According to r2SCAN+rVV10, HCl/4H-SiC(11-20) at 14.9 HCl nm⁻², from the clean surface (1.07 nm² cell) (remark: a rebuilt layer, which a real surface needn't reach; from a provisional projection) has a mean ICOHP of the intact back bonds to Si before the modification (lifted surface C bonded to 2 H of the added atoms) of -8.99 eV and a mean ICOHP of the intact back bonds to Si after the modification (lifted surface C bonded to 2 H of the added atoms) of -6.88 eV.

According to r2SCAN+rVV10, β-Si₃N₄(10-10) after adsorption of 3.0 hydrogen atoms per nm² on the clean surface (1.32 nm² cell) (remark: a rebuilt layer, which a real surface needn't reach; from a provisional projection) has a mean ICOHP of the intact back bonds to Si before the modification (surface N bonded to 1 H of the added atoms) of -10.63 eV and a mean ICOHP of the intact back bonds to Si after the modification (surface N bonded to 1 H of the added atoms) of -8.62 eV.